r2SCANh+SOC gives titanium orthosilicate in I-4m2 a calculated bandgap of 3.30 eV. HSE06 gives BaZnMgTe3 in Cmcm a calculated bandgap of 1.09 eV. BEEF-vdW predicts that Na2Hf2O5 in C2/m has a calculated bandgap of 3.68 eV. WC gives PbHg2ZnTe4 in R3m a calculated bandgap of 0.55 eV. PBEsol gives Hf2SiN in Immm a calculated bandgap of 0.00 eV. LDA predicts that LaTe2 in C2/m has a calculated bandgap of 0.36 eV. r2SCAN predicts that Ta2O5 in C2/m (+2% biaxial strain in the (100) plane) has a calculated bandgap of 3.66 eV. Measurements on unstrained Ta2O5 (phase not stated) find a band gap of 4.2 eV (300 K). LDA predicts that GeClBr in C2/m (pressurized to 1 GPa) has a calculated bandgap of 2.00 eV. MS-B86bl gives Mn3PtC in P-4m2 a calculated bandgap of 0.00 eV. HSE06 gives Mg3Zn4Te7 in R3m a calculated bandgap of 2.29 eV. LDA predicts that Ta3W in Pm-3n has a calculated bandgap of 0.00 eV. HSE12 predicts that Hf6ScInN2 in Amm2 has a calculated bandgap of 0.00 eV. HSE06 predicts that SrCdSbH in P3m1 (on the lattice of SrZnSbH) has a calculated bandgap of 1.68 eV. HSE06 predicts that TlCdFCl2 in P21/m has a calculated bandgap of 4.63 eV. vdW-DF-cx predicts that sphalerite-type cadmium telluride (+2% (110) biaxial strain) has a calculated bandgap of 0.39 eV. As measured, unstrained CdTe (F-43m) has a band gap of 1.45 eV (298 K). HSE12 gives NbVS5 in P21/m a calculated bandgap of 0.87 eV. PBEsol predicts that AlSiO3 in P-31m has a calculated bandgap of 5.17 eV. HSE06 gives ZrVB4 in P6/mmm (m/n superlattice, m = 1, n = 1) a calculated bandgap of 0.00 eV. HSE12 predicts that Ta2Co3Cu in R-3m has a calculated bandgap of 0.00 eV. HSE06 predicts that Mg4ZnSe5 in R-3m has a calculated bandgap of 1.83 eV. HSE06 gives weberite-type La3TaO7 in Cmcm (under uniaxial strain of -1% in the [100] direction) a calculated bandgap of 5.03 eV. Experimentally, unstrained La3TaO7 (orthorhombic weberite, Cmcm) has a band gap of 4.6 eV. HSE06 gives MoAlGe in P3212 (at the lattice parameters of MoSiGe) a calculated bandgap of 0.00 eV. r2SCAN gives BaSrAg2S2Se in Cm (at 2 GPa) a calculated bandgap of 1.38 eV. GFN1-xTB (tight binding) gives 6H-silicon carbide in P63mc ((0001)-plane biaxial strain: +2.4%, cell clamped out of plane) a calculated bandgap of 2.25 eV. In the lab, unstrained SiC (6H, P63mc) shows a band gap of 2.9 eV.